Simulation summary

According to r²SCAN, CrPd15Sb4 (P4/mmm) has a states at the Fermi level of 0.41 per eV per atom.
According to r2SCAN+U, Bi2CoO8Pd3 (P-1) has a states at the Fermi level of 0.20 per eV per atom.
According to r²SCAN, FePd12Y3 (P4/mmm) has a states at the Fermi level of 0.49 per eV per atom.
At the r²SCAN level, Pt2ScZn2 (P21/m) shows a states at the Fermi level of 0.38 per eV per atom.